Relaxed structures from a DFT study of a Si dangling bond (backed by two Si and one Ge, a centre of the Pb family) near the interface of SiO2 on Si0.5Ge0.5(001) strained to Si

They can include metastable forms and reference structures, such as a clean host or a free molecule. Learned potentials proposed many of the starting structures, and made any amorphous part.

A reaction's end (Ge44H6O69Si89), relaxed in r2SCAN:
208
Lattice="10.8886 0 0 0 10.8886 0 0.5626 0.159 30.5215" pbc="T T T"
O 2.865 8.157 0.131
O 8.38 2.666 0.252
Si 4.393 4.148 0.625
Si 1.69 7.084 0.582
Si 3.937 9.318 0.621
Si 1.317 1.238 0.699
Si 9.139 9.102 0.744
Si 7.283 1.541 0.759
Si 9.446 3.784 0.838
Si 7.503 7.348 0.758
Si 2.8 5.396 1.866
Ge 5.623 8.229 1.94
Ge 5.721 2.801 2.042
Si 8.314 5.496 1.996
Ge 0.141 8.231 1.961
Si 2.813 10.878 1.995
Si 8.281 10.821 2.114
Ge 0.111 2.636 2.169
Ge 4.21 6.764 3.303
Ge 4.222 1.387 3.354
Si 1.538 4.083 3.394
Ge 9.718 6.79 3.427
Si 1.496 9.553 3.425
Si 7.024 4.158 3.469
Si 6.884 9.552 3.482
Ge 9.627 1.265 3.553
Si 2.886 8.179 4.739
Si 2.895 2.766 4.786
Ge 5.563 5.435 4.829
Si 8.314 8.192 4.793
Si 8.329 2.764 4.851
Ge 0.178 5.397 4.852
Ge 0.154 10.81 4.925
Ge 5.538 10.9 4.868
Ge 1.558 1.383 6.222
Ge 6.973 1.395 6.245
Si 4.204 4.084 6.234
Ge 1.58 6.821 6.209
Ge 6.984 6.823 6.221
Si 4.166 9.511 6.22
Si 9.671 4.065 6.258
Si 9.623 9.485 6.269
Si 2.884 5.431 7.636
Si 8.309 5.407 7.621
Ge 0.162 8.171 7.64
Ge 5.593 8.216 7.635
Si 2.849 10.856 7.627
Si 8.304 10.868 7.641
Ge 0.171 2.744 7.666
Ge 5.597 2.774 7.655
Ge 4.196 1.358 9.014
Si 1.563 4.091 9.043
Ge 9.664 6.765 9.029
Si 1.523 9.53 9.048
Ge 9.648 1.347 9.068
Si 6.995 4.095 9.063
Ge 4.222 6.81 9.061
Si 6.972 9.549 9.053
Si 2.907 2.764 10.432
Si 8.327 8.172 10.398
Ge 5.573 10.891 10.444
Si 8.317 2.753 10.474
Ge 5.62 5.422 10.48
Ge 11.048 5.382 10.452
Si 2.874 8.215 10.451
Ge 11.037 10.842 10.483
Ge 1.579 1.383 11.83
Ge 1.554 6.785 11.838
Si 9.615 9.479 11.836
Ge 6.927 1.401 11.879
Si 4.234 4.077 11.876
Si 9.678 4.066 11.883
Ge 7.031 6.82 11.871
Si 4.196 9.573 11.857
Ge 11.009 8.129 13.229
Ge 5.614 8.245 13.211
Si 8.213 10.788 13.184
Ge 11.072 2.715 13.262
Si 2.912 5.423 13.256
Si 8.369 5.418 13.292
Si 2.908 10.941 13.288
Ge 5.574 2.793 13.38
Ge 9.618 1.217 14.498
Si 1.536 9.492 14.522
Si 1.614 4.053 14.644
Ge 4.298 6.828 14.635
Si 7.046 4.137 14.739
Si 6.912 9.543 14.712
Ge 4.219 1.378 14.849
Ge 9.659 6.801 14.77
Si 3.123 8.47 15.898
Si 10.977 10.71 15.856
Si 8.358 2.605 15.957
Ge 11.075 5.295 16.069
Ge 5.856 5.701 16.126
Si 8.267 8.227 16.107
Si 3.024 2.967 16.218
Ge 5.555 10.812 16.27
O 1.067 0.941 16.543
H 1.98 7.571 16.62
Si 10.031 3.554 17.273
Si 4.27 4.56 17.326
Si 7.31 1.114 17.436
Si 9.479 9.731 17.369
Si 1.7 6.319 17.554
Si 3.732 9.885 17.617
Si 0.798 1.998 17.736
O 2.271 2.698 17.712
Ge 6.903 7.212 17.794
O 3.114 5.631 17.883
O 8.453 10.909 17.915
O 5.02 3.919 18.619
H 9.6 4.015 18.602
O 6.854 1.989 18.742
O 10.078 8.929 18.679
O 1.106 7.062 18.845
Si 5.245 8.612 18.831
O 11.238 1.166 19.047
Si 6.333 3.379 19.389
O 7.528 4.481 19.425
O 9.562 6.41 19.484
Si 10.622 7.639 19.5
Si 7.973 6.038 19.664
O 5.97 9.828 19.719
O 4.712 7.55 19.997
Si 10.938 1.216 20.633
O 5.855 3.097 20.89
O 9.345 1.163 20.984
O 11.022 8.125 20.984
O 0.68 2.596 21.156
Si 5.651 10.395 21.206
O 4.656 0.778 21.275
O 7.738 6.331 21.258
O 0.712 10.765 21.275
O 3.266 2.963 21.514
Si 4.544 7.673 21.606
Si 4.721 2.326 21.739
O 7.043 10.891 21.841
O 1.595 4.963 21.883
Si 10.935 9.439 21.929
O 3.02 7.276 21.984
O 4.936 9.191 22.036
Si 8.595 0.26 22.117
Si 1.787 3.344 22.057
O 9.357 9.721 22.178
O 5.49 6.656 22.43
Si 6.984 6.108 22.68
Si 2.326 6.072 22.81
O 6.972 4.548 23.136
O 5.212 2.509 23.276
O 0.792 9.16 23.326
O 8.733 1 23.54
O 1.515 2.83 23.561
O 3.47 5.246 23.605
O 1.331 6.672 23.927
O 7.645 6.962 23.89
Si 6.198 3.494 24.106
H 1.962 3.245 24.307
Si 0.646 8.029 24.468
O 9.99 7.71 24.717
Si 8.096 1.22 25
O 7.205 2.571 24.968
Si 3.915 5.125 25.143
O 5.329 4.359 25.165
Si 8.557 7.207 25.204
O 7.203 10.805 25.414
O 2.74 4.218 25.808
O 4.045 6.582 25.815
O 1.309 8.544 25.832
O 9.331 1.443 26.02
O 8.71 5.806 26.022
O 7.962 8.365 26.178
O 5.442 8.84 26.2
H 2.773 10.561 26.293
Si 6.89 9.56 26.414
O 0.773 2.683 26.667
Si 4.552 7.671 26.904
Si 2.123 9.41 26.929
Si 10.167 2.235 27.146
Si 2.05 3.566 27.114
O 9.372 3.612 27.494
Si 8.982 5.191 27.496
O 3.259 8.407 27.549
O 3.149 2.624 27.829
O 5.313 4.169 27.917
O 6.928 10.18 27.918
O 5.427 6.849 28.006
O 1.648 4.774 28.098
O 1.103 9.955 28.065
O 5.408 1.466 28.25
O 10.207 6.038 28.175
O 10.358 1.186 28.375
O 7.624 5.366 28.351
Si 4.595 2.836 28.516
Si 6.036 5.466 28.595
Si 6.176 0.239 28.992
Si 0.597 5.541 29.05
Si 11.025 10.765 29.077
O 9.913 9.746 29.686
O 1.413 6.736 29.775
H 7.764 7.279 29.849
O 5.11 10.221 29.813
O 7.263 0.917 29.972
O 4.441 3.138 30.102
O 10.914 4.483 30.119
H 2.448 2.287 30.21
O 5.752 5.403 30.198
O 0.95 0.33 30.394

A reaction's end (Ge44H6O69Si89), relaxed in r2SCAN:
208
Lattice="10.8886 0 0 0 10.8886 0 0.5626 0.159 30.5215" pbc="T T T"
O 2.863 8.151 0.135
O 8.378 2.66 0.253
Si 4.395 4.145 0.629
Si 1.69 7.077 0.588
Si 3.933 9.314 0.624
Si 1.314 1.235 0.706
Si 9.136 9.099 0.737
Si 7.28 1.538 0.765
Si 9.448 3.776 0.838
Si 7.5 7.343 0.753
Si 2.797 5.388 1.87
Ge 5.619 8.22 1.938
Ge 5.716 2.794 2.048
Si 8.31 5.489 1.99
Ge 0.135 8.225 1.959
Si 2.805 10.868 2
Si 8.276 10.812 2.115
Ge 0.104 2.627 2.176
Ge 4.205 6.756 3.305
Ge 4.213 1.378 3.355
Si 1.532 4.075 3.396
Ge 9.71 6.783 3.424
Si 1.487 9.543 3.429
Si 7.02 4.152 3.47
Si 6.876 9.543 3.481
Ge 9.618 1.255 3.556
Si 2.874 8.164 4.74
Si 2.886 2.754 4.788
Ge 0.167 5.386 4.849
Ge 5.554 5.424 4.83
Si 8.303 8.181 4.792
Si 8.319 2.754 4.853
Ge 0.142 10.798 4.928
Ge 5.524 10.885 4.867
Ge 1.546 1.371 6.223
Ge 6.956 1.381 6.24
Si 4.193 4.071 6.235
Ge 1.567 6.804 6.211
Ge 6.972 6.813 6.222
Si 4.15 9.497 6.221
Si 9.662 4.056 6.258
Si 9.609 9.472 6.27
Si 2.867 5.409 7.639
Si 8.298 5.397 7.621
Ge 0.147 8.155 7.639
Ge 5.573 8.197 7.635
Si 2.831 10.839 7.628
Si 8.28 10.851 7.636
Ge 0.159 2.732 7.666
Ge 5.582 2.758 7.655
Ge 4.176 1.342 9.012
Ge 9.651 6.753 9.033
Si 1.503 9.513 9.05
Ge 9.622 1.336 9.054
Si 1.548 4.07 9.056
Si 6.981 4.081 9.057
Ge 4.201 6.789 9.061
Si 6.948 9.532 9.053
Si 2.886 2.729 10.446
Si 8.3 8.153 10.398
Ge 5.546 10.873 10.443
Si 8.306 2.745 10.469
Ge 5.597 5.392 10.474
Ge 11.035 5.371 10.458
Si 2.853 8.191 10.451
Ge 10.995 10.824 10.466
Ge 1.533 1.341 11.825
Si 9.583 9.466 11.834
Ge 6.906 1.392 11.862
Si 4.22 4.048 11.88
Si 9.664 4.054 11.886
Ge 1.54 6.769 11.853
Ge 7.009 6.788 11.863
Si 4.171 9.551 11.855
Ge 10.965 8.113 13.223
Ge 5.582 8.203 13.197
Si 8.19 10.799 13.179
Ge 11.072 2.714 13.264
Si 2.916 5.402 13.261
Si 8.347 5.399 13.295
Si 2.821 10.86 13.281
Ge 5.567 2.761 13.385
Ge 9.609 1.215 14.493
Ge 4.269 6.832 14.649
Si 1.491 9.402 14.581
Si 1.605 4.058 14.654
Si 6.921 9.491 14.683
Ge 4.121 1.351 14.779
Si 7.019 4.135 14.755
Ge 9.652 6.771 14.769
Si 10.97 10.719 15.848
Si 8.444 2.683 15.955
Si 2.878 8.199 16.03
Ge 11.171 5.399 16.09
Ge 5.849 5.717 16.133
Si 8.286 8.23 16.11
Ge 5.212 10.502 16.059
Si 3.04 2.966 16.213
O 1.05 0.967 16.517
H 6.208 0.685 17.032
Si 10.119 3.646 17.272
Si 4.28 4.561 17.341
Si 1.894 6.566 17.406
Si 9.507 9.742 17.369
Si 7.544 1.297 17.578
Si 3.597 9.755 17.641
Si 0.826 2.018 17.727
O 2.327 2.65 17.713
Ge 6.919 7.239 17.796
O 3.111 5.582 17.91
O 8.483 10.919 17.948
O 5.093 3.882 18.584
H 9.614 4.046 18.596
O 1.167 7.159 18.739
O 10.092 8.966 18.687
Si 5.23 8.602 18.827
O 7.033 2.075 18.895
O 0.353 1.184 19.031
Si 6.388 3.464 19.444
O 7.563 4.576 19.467
O 9.624 6.458 19.486
Si 10.708 7.673 19.458
Si 8.033 6.126 19.688
O 5.925 9.87 19.666
O 4.762 7.541 20.018
Si 10.969 1.24 20.623
O 5.857 3.203 20.926
O 11.119 8.155 20.946
O 9.379 1.181 20.984
O 0.705 2.629 21.132
Si 5.666 10.428 21.168
O 4.712 0.839 21.257
O 7.789 6.414 21.282
O 0.757 10.799 21.269
O 3.279 2.985 21.538
Si 4.577 7.7 21.622
Si 4.744 2.378 21.753
O 7.085 10.873 21.778
O 1.616 4.994 21.887
Si 10.99 9.455 21.901
O 3.056 7.3 22.002
O 4.946 9.236 22.011
Si 8.627 0.251 22.094
Si 1.795 3.374 22.055
O 9.405 9.721 22.137
O 5.532 6.709 22.464
Si 7.029 6.161 22.698
Si 2.354 6.095 22.817
O 7.011 4.596 23.147
O 5.245 2.543 23.287
O 0.823 9.178 23.311
O 8.731 0.972 23.529
O 1.495 2.857 23.554
O 3.496 5.26 23.61
O 1.359 6.695 23.934
O 7.691 7.008 23.91
Si 6.238 3.532 24.109
H 1.946 3.26 24.304
Si 0.685 8.061 24.467
O 10.035 7.745 24.754
Si 8.109 1.224 24.99
O 7.247 2.595 24.953
Si 3.938 5.133 25.149
O 5.365 4.388 25.172
Si 8.598 7.24 25.227
O 7.201 10.826 25.425
O 2.768 4.212 25.807
O 4.048 6.588 25.83
O 1.371 8.592 25.814
O 9.351 1.441 26.004
O 8.733 5.831 26.033
O 7.996 8.397 26.198
O 5.466 8.835 26.198
H 2.818 10.603 26.345
Si 6.903 9.573 26.421
O 0.786 2.684 26.652
Si 4.569 7.676 26.912
Si 2.159 9.438 26.943
Si 10.181 2.236 27.133
Si 2.059 3.568 27.108
O 9.386 3.614 27.48
Si 8.99 5.192 27.499
O 3.286 8.425 27.563
O 3.145 2.624 27.839
O 5.306 4.17 27.921
O 6.927 10.186 27.927
O 5.441 6.851 28.013
O 1.645 4.779 28.084
O 1.113 9.954 28.07
O 10.204 6.036 28.198
O 5.405 1.466 28.253
O 7.626 5.35 28.348
O 10.368 1.187 28.363
Si 4.593 2.836 28.521
Si 6.04 5.462 28.598
Si 6.171 0.241 29
Si 0.601 5.532 29.056
Si 11.028 10.767 29.073
O 9.914 9.749 29.681
O 1.419 6.724 29.781
H 7.759 7.274 29.845
O 5.104 10.222 29.819
O 7.257 0.918 29.979
O 4.442 3.136 30.108
O 10.928 4.464 30.121
H 2.451 2.289 30.226
O 5.758 5.397 30.202
O 0.946 0.334 30.394

A reaction's end (Ge44H6O69Si89), relaxed in r2SCAN:
208
Lattice="10.8886 0 0 0 10.8886 0 0.5626 0.159 30.5215" pbc="T T T"
O 2.864 8.155 0.133
O 8.378 2.666 0.253
Si 4.396 4.147 0.627
Si 1.69 7.082 0.583
Si 3.936 9.317 0.623
Si 1.317 1.235 0.705
Si 9.138 9.102 0.742
Si 7.282 1.541 0.762
Si 9.447 3.782 0.837
Si 7.502 7.347 0.758
Si 2.799 5.394 1.867
Ge 5.621 8.227 1.94
Ge 5.719 2.8 2.045
Si 8.312 5.494 1.995
Ge 0.139 8.23 1.961
Si 2.811 10.873 2.001
Si 8.279 10.819 2.115
Ge 0.108 2.633 2.172
Ge 4.207 6.761 3.304
Ge 4.219 1.386 3.355
Si 1.535 4.081 3.394
Ge 9.715 6.789 3.426
Si 1.491 9.549 3.429
Si 7.021 4.157 3.471
Si 6.881 9.55 3.483
Ge 9.623 1.262 3.555
Si 2.879 8.172 4.742
Si 2.89 2.762 4.787
Ge 5.558 5.432 4.831
Si 8.309 8.19 4.793
Si 8.324 2.761 4.854
Ge 0.174 5.395 4.85
Ge 0.148 10.806 4.928
Ge 5.534 10.898 4.867
Ge 1.551 1.381 6.224
Ge 6.968 1.389 6.248
Si 4.198 4.079 6.236
Ge 1.573 6.812 6.216
Ge 6.978 6.822 6.222
Si 4.158 9.512 6.215
Si 9.666 4.066 6.256
Si 9.617 9.48 6.273
Si 2.874 5.416 7.643
Si 8.306 5.408 7.62
Ge 0.154 8.164 7.645
Ge 5.584 8.219 7.628
Si 2.84 10.851 7.626
Si 8.296 10.861 7.645
Ge 0.162 2.742 7.665
Ge 5.59 2.77 7.657
Ge 4.185 1.352 9.013
Ge 4.21 6.814 9.048
Ge 9.656 6.761 9.038
Ge 9.64 1.346 9.068
Si 1.55 4.077 9.057
Si 6.991 4.093 9.058
Si 1.515 9.526 9.051
Si 6.961 9.54 9.057
Si 2.893 2.739 10.445
Si 8.312 8.164 10.408
Ge 5.558 10.885 10.442
Si 8.311 2.753 10.474
Ge 5.619 5.439 10.456
Ge 11.041 5.379 10.463
Si 2.858 8.2 10.452
Ge 11.025 10.837 10.483
Si 4.21 4.115 11.833
Si 9.598 9.482 11.836
Ge 1.566 1.353 11.862
Ge 6.912 1.399 11.87
Si 9.673 4.056 11.892
Ge 1.536 6.788 11.857
Ge 7.022 6.807 11.884
Si 4.202 9.542 11.851
Ge 10.968 8.124 13.238
Ge 5.596 8.218 13.227
Si 8.209 10.806 13.186
Ge 11.073 2.716 13.281
Ge 5.572 2.857 13.317
Si 2.918 5.433 13.262
Si 8.357 5.401 13.303
Si 2.845 10.809 13.301
Ge 9.611 1.221 14.511
Si 1.591 4.091 14.65
Si 1.501 9.388 14.618
Ge 4.008 1.541 14.673
Ge 4.268 6.85 14.668
Si 6.945 9.506 14.692
Si 7.029 4.135 14.763
Ge 9.66 6.766 14.782
H 5.363 1.056 15.492
Si 10.971 10.713 15.863
Si 8.376 2.623 15.978
Ge 11.161 5.397 16.12
Ge 5.852 5.718 16.133
Si 2.915 8.227 16.073
Si 8.294 8.219 16.117
Si 2.997 3.036 16.256
Ge 5.691 10.611 16.445
O 1.061 0.957 16.53
Si 10.069 3.619 17.253
Si 4.28 4.599 17.375
Si 1.891 6.595 17.421
Si 9.509 9.733 17.391
Si 7.386 1.124 17.494
Si 3.711 9.851 17.573
Si 0.787 2.013 17.729
O 2.274 2.687 17.727
Ge 6.917 7.22 17.816
O 3.114 5.621 17.93
O 8.521 10.925 17.972
O 5.057 3.917 18.628
H 9.618 4.021 18.595
O 10.079 8.937 18.704
O 6.895 1.998 18.78
O 1.159 7.154 18.764
Si 5.241 8.632 18.838
O 11.228 1.176 19.037
Si 6.368 3.395 19.412
O 7.562 4.496 19.441
O 9.619 6.408 19.472
Si 10.686 7.64 19.473
Si 8.031 6.049 19.672
O 5.974 9.843 19.72
O 4.692 7.573 19.991
Si 10.953 1.216 20.627
O 5.881 3.112 20.909
O 9.364 1.167 20.996
O 11.072 8.112 20.971
O 0.705 2.592 21.15
Si 5.667 10.402 21.213
O 4.68 0.79 21.288
O 7.793 6.343 21.266
O 0.731 10.761 21.256
O 3.288 2.974 21.513
Si 4.553 7.679 21.604
Si 4.741 2.34 21.748
O 7.066 10.884 21.843
O 1.608 4.964 21.894
Si 10.962 9.427 21.907
O 3.036 7.28 22.001
O 4.952 9.195 22.039
Si 8.619 0.246 22.117
Si 1.806 3.345 22.054
O 9.381 9.707 22.153
O 5.517 6.655 22.397
Si 7.011 6.118 22.673
Si 2.341 6.073 22.819
O 6.995 4.559 23.138
O 5.225 2.522 23.286
O 0.807 9.159 23.315
O 8.756 0.969 23.55
O 1.535 2.821 23.556
O 3.49 5.25 23.611
O 1.345 6.673 23.937
O 7.649 6.977 23.894
Si 6.221 3.506 24.107
H 1.983 3.232 24.302
Si 0.657 8.034 24.463
O 10.001 7.716 24.715
Si 8.11 1.215 25
O 7.233 2.575 24.956
Si 3.933 5.123 25.149
O 5.355 4.368 25.172
Si 8.567 7.216 25.204
O 7.202 10.812 25.423
O 2.761 4.21 25.811
O 4.052 6.58 25.824
O 1.316 8.557 25.827
O 9.34 1.437 26.027
O 8.717 5.814 26.022
O 7.974 8.374 26.181
O 5.45 8.838 26.204
H 2.782 10.571 26.301
Si 6.895 9.563 26.418
O 0.779 2.685 26.663
Si 4.557 7.672 26.91
Si 2.129 9.417 26.929
Si 10.175 2.237 27.146
Si 2.056 3.566 27.113
O 9.378 3.615 27.49
Si 8.984 5.193 27.494
O 3.263 8.412 27.55
O 3.146 2.623 27.84
O 5.309 4.17 27.921
O 6.929 10.179 27.924
O 5.428 6.852 28.015
O 1.648 4.778 28.092
O 1.107 9.957 28.066
O 10.206 6.039 28.181
O 5.409 1.466 28.252
O 7.624 5.363 28.347
O 10.368 1.193 28.381
Si 4.595 2.835 28.52
Si 6.037 5.466 28.597
Si 6.176 0.239 28.995
Si 0.598 5.539 29.05
Si 11.029 10.767 29.078
O 9.914 9.749 29.686
O 1.415 6.733 29.777
H 7.762 7.276 29.849
O 5.108 10.223 29.817
O 7.262 0.917 29.976
O 4.443 3.136 30.107
O 10.919 4.479 30.119
H 2.451 2.286 30.22
O 5.758 5.4 30.202
O 0.954 0.326 30.398

A reaction's end (Ge44H6O69Si89), relaxed in r2SCAN:
208
Lattice="10.8886 0 0 0 10.8886 0 0.5626 0.159 30.5215" pbc="T T T"
O 2.864 8.154 0.134
O 8.378 2.665 0.255
Si 4.395 4.146 0.627
Si 1.689 7.082 0.584
Si 3.935 9.316 0.624
Si 1.316 1.236 0.704
Si 9.137 9.102 0.743
Si 7.281 1.54 0.763
Si 9.446 3.782 0.839
Si 7.501 7.346 0.759
Si 2.799 5.393 1.868
Ge 5.621 8.226 1.942
Ge 5.718 2.798 2.046
Si 8.312 5.493 1.998
Ge 0.137 8.229 1.961
Si 2.81 10.873 2.001
Si 8.278 10.818 2.116
Ge 0.108 2.633 2.173
Ge 4.206 6.76 3.306
Ge 4.219 1.384 3.358
Si 1.536 4.08 3.396
Ge 9.715 6.789 3.429
Si 1.49 9.548 3.429
Si 7.021 4.155 3.473
Si 6.88 9.549 3.485
Ge 9.623 1.262 3.556
Si 2.877 8.171 4.742
Si 2.892 2.761 4.79
Ge 5.558 5.43 4.832
Si 8.309 8.188 4.795
Si 8.324 2.76 4.855
Ge 0.174 5.394 4.853
Ge 0.148 10.806 4.928
Ge 5.534 10.895 4.872
Ge 1.552 1.379 6.225
Si 4.2 4.077 6.24
Ge 1.576 6.81 6.218
Ge 6.977 6.819 6.224
Si 4.154 9.508 6.217
Ge 6.968 1.39 6.25
Si 9.667 4.064 6.258
Si 9.617 9.48 6.273
Si 2.877 5.415 7.648
Si 8.304 5.403 7.622
Ge 0.156 8.165 7.643
Ge 5.575 8.209 7.629
Si 2.842 10.852 7.629
Si 8.298 10.861 7.646
Ge 0.165 2.742 7.667
Ge 5.592 2.769 7.664
Ge 4.186 1.352 9.021
Ge 9.657 6.76 9.031
Si 1.518 9.524 9.05
Si 6.947 9.544 9.045
Ge 9.643 1.347 9.069
Si 1.555 4.073 9.062
Si 6.992 4.091 9.068
Ge 4.216 6.799 9.065
Si 8.29 8.158 10.381
Ge 5.564 10.888 10.45
Si 2.901 2.742 10.459
Si 8.315 2.75 10.48
Ge 5.615 5.415 10.486
Ge 11.04 5.377 10.459
Si 2.865 8.204 10.452
Ge 11.034 10.841 10.482
Ge 1.551 6.778 11.847
Si 9.562 9.495 11.791
Ge 1.576 1.348 11.871
Ge 6.913 1.407 11.882
Si 4.229 4.076 11.885
Si 9.679 4.057 11.893
Ge 7.027 6.807 11.885
Si 4.202 9.543 11.856
Ge 10.904 8.098 13.16
Ge 5.621 8.24 13.227
Si 8.201 10.8 13.185
Ge 11.086 2.725 13.282
Si 2.913 5.419 13.274
Si 8.366 5.405 13.306
Si 2.949 10.899 13.323
Ge 5.572 2.796 13.392
Si 1.34 9.569 14.402
Ge 9.59 1.255 14.493
Ge 4.313 6.824 14.642
Si 1.618 4.066 14.671
Si 6.921 9.545 14.719
Si 7.044 4.136 14.766
Ge 9.662 6.775 14.788
Ge 4.237 1.371 14.872
H 1.862 8.362 15.295
Si 10.913 10.746 15.871
Si 8.394 2.651 15.997
Ge 0.3 5.407 16.111
Si 8.267 8.215 16.105
Si 3.045 2.961 16.225
Ge 5.848 5.691 16.158
Si 3.152 8.118 16.267
Ge 5.593 10.82 16.282
O 1.046 0.944 16.535
Si 10.103 3.637 17.262
Si 4.274 4.536 17.379
Si 9.463 9.72 17.381
Si 7.338 1.134 17.451
Si 1.912 6.527 17.486
Si 3.736 9.902 17.578
Si 0.812 2.015 17.73
O 2.317 2.637 17.716
Ge 6.909 7.218 17.812
O 8.453 10.902 17.927
O 3.098 5.517 17.996
O 5.074 3.876 18.627
H 9.657 4.038 18.605
O 10.082 8.943 18.683
O 6.911 1.979 18.783
O 1.155 7.135 18.788
Si 5.237 8.629 18.828
O 11.222 1.184 19.032
Si 6.387 3.374 19.413
O 7.572 4.488 19.433
O 9.605 6.421 19.467
Si 10.675 7.647 19.471
Si 8.021 6.046 19.668
O 5.961 9.847 19.706
O 4.692 7.573 19.988
Si 10.954 1.227 20.624
O 5.904 3.104 20.914
O 9.366 1.182 20.996
O 11.057 8.128 20.966
O 0.716 2.601 21.14
Si 5.663 10.407 21.201
O 4.675 0.794 21.282
O 7.784 6.336 21.262
O 0.73 10.771 21.255
O 3.3 2.99 21.503
Si 4.554 7.683 21.601
Si 4.748 2.343 21.745
O 7.064 10.891 21.823
O 1.612 4.971 21.889
Si 10.957 9.441 21.907
Si 1.816 3.353 22.045
O 3.036 7.288 21.999
O 4.955 9.199 22.033
Si 8.613 0.261 22.111
O 9.378 9.723 22.155
O 5.514 6.66 22.399
Si 7.007 6.119 22.673
Si 2.34 6.08 22.816
O 6.99 4.562 23.143
O 5.223 2.523 23.287
O 0.804 9.166 23.312
O 8.739 0.984 23.544
O 1.547 2.823 23.546
O 3.487 5.256 23.611
O 1.342 6.68 23.931
O 7.652 6.978 23.89
Si 6.215 3.508 24.111
H 1.992 3.236 24.294
Si 0.655 8.041 24.46
O 10 7.724 24.715
Si 8.102 1.22 25.001
O 7.224 2.579 24.966
Si 3.927 5.128 25.149
O 5.347 4.371 25.174
Si 8.567 7.219 25.202
O 7.199 10.813 25.422
O 2.754 4.213 25.809
O 4.047 6.584 25.827
O 1.318 8.563 25.823
O 9.337 1.439 26.023
O 8.719 5.817 26.02
O 7.97 8.375 26.179
O 5.447 8.84 26.206
H 2.782 10.575 26.305
Si 6.893 9.564 26.418
O 0.777 2.683 26.662
Si 4.553 7.674 26.912
Si 2.128 9.421 26.929
Si 10.172 2.237 27.144
Si 2.053 3.566 27.112
O 9.377 3.616 27.488
Si 8.983 5.195 27.492
O 3.26 8.415 27.552
O 3.146 2.624 27.837
O 5.308 4.17 27.922
O 6.929 10.18 27.924
O 5.425 6.853 28.017
O 1.645 4.776 28.093
O 1.102 9.958 28.064
O 10.204 6.039 28.182
O 5.407 1.466 28.253
O 7.622 5.366 28.344
O 10.363 1.193 28.378
Si 4.594 2.835 28.519
Si 6.036 5.466 28.597
Si 6.175 0.239 28.996
Si 0.596 5.539 29.051
Si 11.025 10.768 29.077
O 9.912 9.75 29.687
O 1.414 6.731 29.777
O 5.108 10.221 29.818
H 7.761 7.274 29.851
O 7.26 0.917 29.977
O 4.442 3.136 30.107
O 10.916 4.479 30.12
H 2.45 2.287 30.22
O 5.758 5.399 30.202
O 0.951 0.329 30.396
